formula	system	theory	remark	result
thermal ALD of Ru on Ru(10-15) from Ru(tmm)(CO)3, then O3, then H2	doses: 10 Pa for 2 s then 100 Pa for 10 s then 100 Pa for 10 s, with 5 s purges, tmm: trimethylenemethane	a mean-field microkinetic model on optB88-vdW//rev-vdW-DF2 (worse than guessing on published processes)	this model missed its lab check; every site acts as a step edge in the model; the precursor already loosens a ligand as it lands; the model has no sink for the precursor's carbon, so any that stays limits growth; self-limited growth	net Ru loading per cycle at T = 200 °C 4.6 atoms/nm²; net Ru loading per cycle at T = 300 °C 4.8 atoms/nm²; net Ru loading per cycle at T = 400 °C 4.3 atoms/nm²
dissociation of Al(CH$_{3}$CH(CH$_{2}$)CH$_{3}$)2(Me-amd)* into Al(CH$_{3}$CH(CH$_{2}$)CH$_{3}$)2* and Me-amd* on Al/Ir-terminated IrAl(110)	Me-amd: N,N'-dimethylacetamidinate	harmonic transition-state theory on rev-vdW-DF2	this method missed its lab check on barriers; the saddle has no imaginary mode on a rigid slab	lg(k$_{fwd}$/s⁻¹) at 200 °C 12.1; lg(k$_{fwd}$/s⁻¹) at 300 °C 12.4; lg(k$_{fwd}$/s⁻¹) at 400 °C 12.5; log₁₀(k_−1/s⁻¹), reverse step, per site with θ = 1 for each reacting adsorbate, T = 300 °C 9.2; log10 of the fraction of gas-phase collisions with the surface that lead to reaction at 300 °C 0.0
NiCl* → Ni* + Cl* on the Al,Ni-terminated (110) face of NiAl	-	harmonic transition-state theory on r2SCAN+rVV10//rev-vdW-DF2	the same calculation in rev-vdW-DF2 missed its lab check on barriers	lg(k$_{fwd}$/s⁻¹) at 200 °C 7.5; lg(k$_{fwd}$/s⁻¹) at 300 °C 8.4; lg(k$_{fwd}$/s⁻¹) at 400 °C 9.0; log₁₀(k_−1/s⁻¹), reverse step, per site with θ = 1 for each reacting adsorbate, T = 300 °C 11.9
one N atom replacing one O atom in amorphous In-Ga-Zn oxide (In:Ga:Zn atomic ratio 5:1:6)	oxygen position formerly bound to zinc at 1.94, 1.97 and 2.03 Å and indium at 2.10 Å, Fermi level at the bottom of the conduction band, relative to half a molecule each of N$_{2}$ and O$_{2}$	HISS	a learned potential made the glass; not checked against measurements, and a related check on crystals missed; a single hole may be bound too weakly; one site in one model	E$_{f}$ (q = 0) 5.13 eV